Formula	Symmetry	System	Theory	Remark	Top optical phonon [cm-1]
Zn2MgO3	P3m1, trigonal	-0.75% biaxial strain in the (0001) plane	PET-MAD-S 1.6 (machine-learned potential)	without LO-TO splitting	609
Sn2CdZnO6	Cm, monoclinic	-	SevenNet-l3i5 (machine-learned potential)	without LO-TO splitting	622